Calculations on a single Mo adatom on the Cu(100) surface alloy with 25 at.% Ni in the outermost layer with r²SCAN+rVV10 (remark: functionals disagree on its spin; the added element's arrangement is assumed) yield a ΔE_ex (exchange with a surface atom) of -0.432 eV.